DFT results

MgSiAsP (I212121) | HSE06 | volume 22 Å³ per atom
CdRhBa (Pnma, no. 62) | r2SCAN | bulk modulus 52 GPa
CdAlBiTe (R3m), (11-20) surface | r²SCAN+rVV10 | ionization potential 5.0 eV
Cu2SrGeSe4 (Ama2, no. 40) | r²SCANh | computed least direct gap 1.76 eV | density 5.25 g/cm³ | energy above competing phases -6 meV/atom [experiment: density 5.279 g/cm³ (orthorhombic, single crystal, from X-ray cell)]
Cd2MgTe3 (Cc, no. 9), gap: G0W0 | r²SCAN with the gap of G₀W₀@r²SCAN, with independent particles | highest principal long-wave refractive index 2.45 | energy of the single oscillator that stands for its dispersion 5.3 eV
MnLuSi (Pnma, no. 62) | r²SCAN+rVV10 | density 8.04 g/cm³ | energy above competing phases -30 meV/atom | cohesive energy 4.95 eV/atom | states at Fermi level 0.69 per eV per atom
Mo4Gd4O11 (Pbam, no. 55) | derived from Berry phases for the Born charges (r²SCAN) | largest principal Born charge of Mo 4.42 e
Sn2CaP2 (P63/mmc, no. 194) | r²SCAN+rVV10 | density 3.93 g/cm³ | energy above competing phases 57 meV/atom | cohesive energy 3.79 eV/atom
Na3CrF6 (P21/c), (011) surface | r2SCAN | surface energy 0.6 J/m²
Al2CuAgTe2Se2 (C2, no. 5) | r²SCAN+rVV10 | energy of formation -0.5 eV per atom
thallium(III) sulfide (Cc, no. 9) | HSE06 | computed band gap 1.2 eV
Sc2Ba2O5 (Ima2, no. 46) | PBE0 | energy of formation -3.3 eV per atom